Computed values

- the reaction AlClI2* → AlClI* + I* on Al/Sc-terminated Al3Sc(111): r2SCAN+rVV10//rev-vdW-DF2 (remark: this method puts whole depositions too far uphill) ΔE_r (each adsorbed species calculated separately) -0.18 eV